{"formula": "zinc-blende silicon carbide", "case": "Zn_C defect, defect charge +1, spin magnetic moment 3 μ_B", "xc": "DFT-r2SCAN", "on-site force constant of Zn (in any direction) [eV/Å²]": 16.1}